Computed values

crystal; system; theory; remark; result
MgZnO2:Cl (space group Pmc2₁) with Cl substituting 6.25% of O, [Cl_O] = 2.6×10²¹ cm⁻³; ordered alloy, periodic array of neutral dopants, site beside 2 Mg and 2 Zn, at the undoped r2SCAN lattice, site symmetry m, no spin-orbit coupling; DFT (r2SCAN); "not checked against measurements; another form is close in energy, and other methods may prefer it"; free-electron-to-donor ratio n/N_D 1
Nb-doped MgZnO2 (Pmc2₁) with 3.12% of the Mg sites replaced by Nb (6.6×10²⁰ cm⁻³); ordered alloy, periodically repeated neutral dopants, lattice constants fixed at the undoped r2SCAN values, no SOC; LAK on r2SCAN geometries; "not checked against measurements; one dopant per cell can't show mixed charge states"; free-electron-to-donor ratio n/N_D 1
Ga-doped wurtzite CdS (P6₃mc) with Ga on 2.78% of the Cd sites (5.5×10²⁰ cm⁻³); periodically arranged neutral impurities, cell dimensions from r2SCAN+rVV10 for the undoped crystal, no spin-orbit interaction; HSE06 on r2SCAN geometries; not checked against measurements; "free-electron-to-donor ratio n/N_D 1; computed undoped host band gap 2.218 eV"
InGaZnO4:Si (R3m) at a doping concentration of 4.9×10²⁰ cm⁻³ (4% of Ga replaced); host crystal with unmixed Ga and Zn layers at its undoped r2SCAN lattice constants, regularly spaced neutral dopants, without spin-orbit effects; TASK on r2SCAN geometries; not checked against measurements; free-electron-to-donor ratio n/N_D 1
InN in the P63mc structure containing 8.9×10²⁰ oxygen impurities per cubic centimeter on 2.78% of the nitrogen lattice positions; periodic neutral impurities, r2SCAN lattice of the undoped host, spin-orbit coupling neglected; DFT (r2SCAN); not checked against measurements; free-electron-to-donor ratio n/N_D 1
2H-MoSe2 (P63/mmc) with Cl on 1% of the Se sites (3.2×10²⁰ cm⁻³); bulk layered crystal, periodic array of neutral dopants, at the undoped r2SCAN+rVV10 lattice, site symmetry 3m, no spin-orbit coupling; r2SCAN on r2SCAN+rVV10 geometries; "not checked against measurements; another form is close in energy, and other methods may prefer it; one dopant per cell can't show mixed charge states"; free-electron-to-donor ratio n/N_D 1
HfS2 (P-3m1) with Br on 2.08% of the S sites (6.2×10²⁰ cm⁻³); bulk layered crystal, periodic array of neutral dopants, at the undoped r2SCAN+rVV10 lattice, no spin-orbit coupling; LAK on r2SCAN+rVV10 geometries; not checked against measurements; free-electron-to-donor ratio n/N_D 1
InGaZnO4:Zr (R3m) at a doping concentration of 4.9×10²⁰ cm⁻³ (4% of Zn replaced); host crystal with unmixed Ga and Zn layers at its undoped r2SCAN lattice constants, regularly spaced neutral dopants, without spin-orbit effects; DFT (r2SCAN); not checked against measurements; free-electron-to-donor ratio n/N_D 2
F-43m CdTe host with chlorine incorporated at 3.12% of the tellurium lattice positions (4.5×10²⁰ cm⁻³); periodically arranged neutral impurities, cell dimensions from r2SCAN+rVV10 for the undoped crystal, no spin-orbit interaction; HSE06 on r2SCAN geometries; not checked against measurements; "free-electron-to-donor ratio n/N_D 1; computed undoped host band gap 1.543 eV"
Bi-doped 4H-SiC (P6₃mc, 1.56% of C sites substituted, 7.6×10²⁰ cm⁻³); ordered array of neutral impurities on hexagonal (h) sites, 4 nearest-neighbor Si, pure host's r2SCAN lattice, local symmetry 3m, spin-orbit coupling neglected; DFT (r2SCAN); "not checked against measurements; another form is close in energy, and other methods may prefer it; one dopant per cell can't show mixed charge states"; free-electron-to-donor ratio n/N_D 1
Sb-doped MgZnO2 (Pmc2₁) with 3.12% of the Zn sites replaced by Sb (6.6×10²⁰ cm⁻³); ordered-alloy crystal, periodically repeated neutral dopant, fixed undoped r2SCAN cell, mirror-only (m) site, no spin–orbit coupling; TASK on r2SCAN geometries; "not checked against measurements; another form is close in energy, and other methods may prefer it; one dopant per cell can't show mixed charge states"; free-electron-to-donor ratio n/N_D 1
InN in the P63mc structure containing 4.5×10²⁰ sulfur impurities per cubic centimeter on 1.39% of the nitrogen lattice positions; periodic neutral impurities, r2SCAN lattice of the undoped host, spin-orbit coupling neglected; DFT (r2SCAN); not checked against measurements; free-electron-to-donor ratio n/N_D 1